Simulation summary

r2SCAN molecular dynamics run on Si(111), with one H on each top Si atom, then modified (added HCl: 1.7 per nm²), recoil ejection of H from the surface, kick along the outward normal to the H atom, which has 1 H-Si bond to the surface and is outermost, 1.15 nm² cell at 0 K, one trajectory after a recoil of 4.131 eV finished: attractive force drawing H back to the surface after 1.98 fs = 2.54 eV/Å, attractive force drawing H back to the surface after 4.34 fs = 2.66 eV/Å, attractive force drawing H back to the surface after 7.51 fs = 1.30 eV/Å, attractive force drawing H back to the surface after 11.71 fs = 0.64 eV/Å, attractive force drawing H back to the surface after 18.8 fs = 0.21 eV/Å